FeMnNi9Pt (P4mm), +2% (110) biaxial strain / SevenNet-0 (machine-learned potential) / strain energy: 8.260 meV/atom / half-trace of the in-plane stress tensor (compression negative): 5.734 GPa